First-principles data

Task: estimate the RPBE result for P_Al at the Σ5(210)[001] STGB in RuAl (CsCl structure) (areal solute density 0.84 atoms/nm²) (remark: not checked against measurements).
Answer: segregation energy from the same sort of site in bulk RuAl (negative if bound) (most stable site) -0.80 eV